* Sm6Zn2CuAl3 [Cmmm]: hybrid DFT (HSE06) (remark: doubtful: it includes the strain energy of another functional's geometry) mixing energy relative to Sm2ZnAl and Sm2CuAl in the P4/mmm structure 9.323 meV per atom